Calculated properties

[HISS + one-dimensional multiphonon theory with HSE06 coupling] baddeleyite-type HfO2, substitutional carbon on the oxygen site (C_O), on the O site with 4 Hf neighbours at a mean 2.20 Å, net spin 1 μB at charge +1 and 0 μB at charge 0, in a metastable form at charge +1 (remark: one charge is never the lowest (negative U); other routes probably dominate; depends on where the coupling is taken; such values missed their lab check badly, and real capture can be far faster): electron capture cross section by direct multiphonon emission at 300 K for the defect in charge state +1 = 1.2e-20 cm²